First-principles data

- the reaction Ru(acac)3* + H* → Ru(acac)2* + Hacac* on Ru(10-11), Hacac: acetylacetone (enol), acac: acetylacetonate: RPBE//rev-vdW-DF2 (remark: close to its periodic image, so may depend on the cell's size; the saddle is only one stage's, and another may be higher; the barrier may be far too high, as the path may not begin at the reactant's lowest pose; DFT didn't follow the whole path) activation barrier with respect to the separately adsorbed reactants 1.36 eV
- surface reaction MoHOCl3* + H* ⟶ MoOCl3* + H2* on the Mo(110) slab: r2SCAN+rVV10//rev-vdW-DF2 (remark: the same calculation in rev-vdW-DF2 missed its lab check; only an estimate, as no saddle converged) activation barrier with respect to the separately adsorbed reactants 1.10 eV